r²SCAN + SOC gives free carriers (electrons) in Ba2MoO3F4 [Cc, monoclinic] a maximum PF/τ at 300 K of 14 ×10¹⁰ W/(m K² s), a maximum PF/τ at 600 K of 24 ×10¹⁰ W/(m K² s) and a maximum PF/τ at 900 K of 31 ×10¹⁰ W/(m K² s).

HSE06 + SOC gives free carriers (electrons) in AuCl [I41/amd, tetragonal] a maximum PF/τ at 300 K of 1.7 ×10¹⁰ W/(m K² s), a maximum PF/τ at 600 K of 5.4 ×10¹⁰ W/(m K² s) and a maximum PF/τ at 900 K of 9.7 ×10¹⁰ W/(m K² s).

r²SCAN + SOC predicts that positive charge carriers (holes) in SrCaZnAs2 [Cmc21, orthorhombic] (remark: The undoped crystal's own electrons and holes change the coefficient by 10 μV/K or more up to 10¹⁸ per cm³ at 900 K, and the second set's often at heavier doping and lower temperature too. Those values hang on the gap, and on giving electrons and holes the same relaxation time. r2SCAN usually makes a gap too narrow. HSE06 gives these bands a gap of 1.24 eV) has a maximum PF/τ at 300 K of 4.5 ×10¹⁰ W/(m K² s), a maximum PF/τ at 600 K of 15 ×10¹⁰ W/(m K² s) and a maximum PF/τ at 900 K of 28 ×10¹⁰ W/(m K² s).

HSE06 + SOC predicts that positive charge carriers (holes) in Sr2CuInO3S [P4/nmm, tetragonal] has a maximum PF/τ at 300 K of 9.5 ×10¹⁰ W/(m K² s), a maximum PF/τ at 600 K of 18 ×10¹⁰ W/(m K² s) and a maximum PF/τ at 900 K of 25 ×10¹⁰ W/(m K² s).

HSE06 + SOC gives free carriers (electrons) in Sr2CaBi2 [P-3m1, trigonal] a maximum PF/τ at 300 K of 3.7 ×10¹⁰ W/(m K² s), a maximum PF/τ at 600 K of 12 ×10¹⁰ W/(m K² s) and a maximum PF/τ at 900 K of 24 ×10¹⁰ W/(m K² s).

HSE06 + SOC gives holes in RbCaAs [P4/nmm] a maximum PF/τ at 300 K of 23 ×10¹⁰ W/(m K² s), a maximum PF/τ at 600 K of 26 ×10¹⁰ W/(m K² s) and a maximum PF/τ at 900 K of 26 ×10¹⁰ W/(m K² s).

HSE06 + SOC predicts that free carriers (electrons) in In2Te5 [C2/m, monoclinic] has a peak τ-scaled power factor σS²/τ at 600 K under the constraint abs(S) ≥ 100 μV K⁻¹ of 18 ×10¹⁰ W/(m K² s).

HSE06 + SOC predicts that free carriers (electrons) in LaYO2(O2) [Cm, monoclinic] has a maximum PF/τ at 300 K of 22 ×10¹⁰ W/(m K² s), a maximum PF/τ at 600 K of 52 ×10¹⁰ W/(m K² s) and a maximum PF/τ at 900 K of 65 ×10¹⁰ W/(m K² s).

r²SCAN + SOC gives positive charge carriers (holes) in In7RhGeO8 [F-43m, cubic] (remark: The undoped crystal's own electrons and holes change the coefficient by 10 μV/K or more up to 10¹⁹ per cm³ at 900 K, and the second set's often at heavier doping and lower temperature too. Those values hang on the gap, and on giving electrons and holes the same relaxation time. r2SCAN usually makes a gap too narrow. HSE06 gives these bands a gap of 1.66 eV; The holes are so heavy that they may hop rather than move in bands, which the calculation assumes) a maximum PF/τ at 300 K of 31 ×10¹⁰ W/(m K² s), a maximum PF/τ at 600 K of 36 ×10¹⁰ W/(m K² s) and a maximum PF/τ at 900 K of 36 ×10¹⁰ W/(m K² s).

r²SCAN + SOC gives free carriers (electrons) in Ag2VO2(AsO4) [P-1, triclinic] a maximum PF/τ at 300 K of 15 ×10¹⁰ W/(m K² s), a maximum PF/τ at 600 K of 22 ×10¹⁰ W/(m K² s) and a maximum PF/τ at 900 K of 26 ×10¹⁰ W/(m K² s).

r²SCAN + SOC gives positive charge carriers (holes) in In2AlAs3 [I-4m2, tetragonal] (remark: The undoped crystal's own electrons and holes change the coefficient by 10 μV/K or more up to 10¹⁸ per cm³ at 900 K, and the second set's often at heavier doping and lower temperature too. Those values hang on the gap, and on giving electrons and holes the same relaxation time. r2SCAN usually makes a gap too narrow. HSE06 gives these bands a gap of 1.03 eV) a peak τ-scaled power factor σS²/τ at 300 K under the constraint abs(S) ≥ 100 μV K⁻¹ of 6.4 ×10¹⁰ W/(m K² s) and a peak τ-scaled power factor σS²/τ at 600 K under the constraint abs(S) ≥ 100 μV K⁻¹ of 26 ×10¹⁰ W/(m K² s).

r²SCAN + SOC gives free carriers (electrons) in Mg2TeS [I-42d, tetragonal] a maximum PF/τ at 300 K of 8.7 ×10¹⁰ W/(m K² s), a maximum PF/τ at 600 K of 27 ×10¹⁰ W/(m K² s) and a maximum PF/τ at 900 K of 47 ×10¹⁰ W/(m K² s).

HSE06 + SOC predicts that free carriers (electrons) in SnSO4 [Pnma, orthorhombic] has a maximum PF/τ at 300 K of 9.7 ×10¹⁰ W/(m K² s), a maximum PF/τ at 600 K of 29 ×10¹⁰ W/(m K² s) and a maximum PF/τ at 900 K of 43 ×10¹⁰ W/(m K² s).

HSE06 + SOC gives free carriers (electrons) in Ba2SrS3 [Immm, orthorhombic] a maximum PF/τ at 300 K of 10 ×10¹⁰ W/(m K² s), a maximum PF/τ at 600 K of 28 ×10¹⁰ W/(m K² s) and a maximum PF/τ at 900 K of 49 ×10¹⁰ W/(m K² s).

HSE06 + SOC predicts that electrons in LuSBr [Pmmn] has a peak τ-scaled power factor σS²/τ at 300 K under the constraint abs(S) ≥ 100 μV K⁻¹ of 16 ×10¹⁰ W/(m K² s).

HSE06 + SOC gives positive charge carriers (holes) in double half-Heusler Ti2Ni2InSb a maximum PF/τ at 300 K of 24 ×10¹⁰ W/(m K² s), a maximum PF/τ at 600 K of 48 ×10¹⁰ W/(m K² s) and a maximum PF/τ at 900 K of 60 ×10¹⁰ W/(m K² s).

HSE06 + SOC gives holes in CaMg3(CO3)4 [R32] (remark: The holes are so heavy that they may hop rather than move in bands, which the calculation assumes) a maximum PF/τ at 300 K of 1.3 ×10¹⁰ W/(m K² s), a maximum PF/τ at 600 K of 0.75 ×10¹⁰ W/(m K² s) and a maximum PF/τ at 900 K of 1.3 ×10¹⁰ W/(m K² s).

HSE06 + SOC gives positive charge carriers (holes) in Hf7ZrO16 [P1, triclinic] a maximum PF/τ at 300 K of 14 ×10¹⁰ W/(m K² s), a maximum PF/τ at 600 K of 30 ×10¹⁰ W/(m K² s) and a maximum PF/τ at 900 K of 36 ×10¹⁰ W/(m K² s).

r²SCAN + SOC gives positive charge carriers (holes) in Y6UO12 [R-3, rhombohedral] (remark: The holes are so heavy that they may hop rather than move in bands, which the calculation assumes) a maximum PF/τ at 300 K of 13 ×10¹⁰ W/(m K² s), a maximum PF/τ at 600 K of 14 ×10¹⁰ W/(m K² s) and a maximum PF/τ at 900 K of 15 ×10¹⁰ W/(m K² s).

HSE06 + SOC predicts that free carriers (electrons) in LuOI [P4/nmm, tetragonal] has a maximum PF/τ at 300 K of 14 ×10¹⁰ W/(m K² s), a maximum PF/τ at 600 K of 30 ×10¹⁰ W/(m K² s) and a maximum PF/τ at 900 K of 49 ×10¹⁰ W/(m K² s).

r²SCAN + SOC predicts that holes in 2H-CuScO2 [P63/mmc] has a maximum PF/τ at 300 K of 49 ×10¹⁰ W/(m K² s), a maximum PF/τ at 600 K of 69 ×10¹⁰ W/(m K² s) and a maximum PF/τ at 900 K of 77 ×10¹⁰ W/(m K² s).

HSE06 + SOC predicts that positive charge carriers (holes) in SrCa3S4 [Cmmm, orthorhombic] has a peak τ-scaled power factor σS²/τ at 300 K under the constraint abs(S) ≥ 100 μV K⁻¹ of 8.4 ×10¹⁰ W/(m K² s).

r²SCAN + SOC predicts that positive charge carriers (holes) in BiAlO3 [Pmc21, orthorhombic] has a maximum PF/τ at 300 K of 9.0 ×10¹⁰ W/(m K² s), a maximum PF/τ at 600 K of 26 ×10¹⁰ W/(m K² s) and a maximum PF/τ at 900 K of 43 ×10¹⁰ W/(m K² s).

r²SCAN + SOC predicts that positive charge carriers (holes) in AgAuP3 [C2/m, monoclinic] (remark: The undoped crystal's own electrons and holes change the coefficient by 10 μV/K or more up to 10¹⁸ per cm³ at 300 K, up to 10¹⁹ at 600 K and up to 10²⁰ at 900 K, and the second set's often at heavier doping and lower temperature too. Those values, of which some even have their sign reversed, hang on the gap, and on giving electrons and holes the same relaxation time. r2SCAN usually makes a gap too narrow. HSE06 gives these bands a gap of 0.56 eV) has a peak τ-scaled power factor σS²/τ at 600 K under the constraint abs(S) ≥ 100 μV K⁻¹ of 10 ×10¹⁰ W/(m K² s) and a peak τ-scaled power factor σS²/τ at 900 K under the constraint abs(S) ≥ 100 μV K⁻¹ of 23 ×10¹⁰ W/(m K² s).